First-principles data

RbInO (space group C2/m, no. 12)
functional: r²SCAN+rVV10
In quadrupolar coupling constant CQ (absolute value): 384 MHz
position of the highest-frequency peak in the indium NQR spectrum: 63.3 MHz
Vzz(O): -2.56 ×10²¹ V/m²
electric field gradient asymmetry η at the oxygen nucleus: 0.20
O quadrupolar coupling constant CQ (absolute value): 1.59 MHz
position of the highest-frequency peak in the oxygen NQR spectrum: 0.472 MHz

Ba2CuZn (space group P63/mmc)
functional: r²SCAN+rVV10
Cu quadrupolar coupling constant CQ (absolute value): 26.2 MHz
position of the highest-frequency peak in the copper NQR spectrum: 13.1 MHz
Vzz(Zn): 5.37 ×10²¹ V/m²
electric field gradient asymmetry η at the zinc nucleus: 0.00
Zn quadrupolar coupling constant CQ (absolute value): 15.8 MHz
position of the highest-frequency peak in the zinc NQR spectrum: 4.75 MHz